DFT (PBE) predicts that ordered PtGe0.125Si0.875 [Pm] (+2.4% biaxial strain in the (001) plane) has a calculated band gap of 0.00 eV. DFT (PBE) gives Pr2CoZrO6 [Fm-3m] a formation energy of -2.68 eV per atom.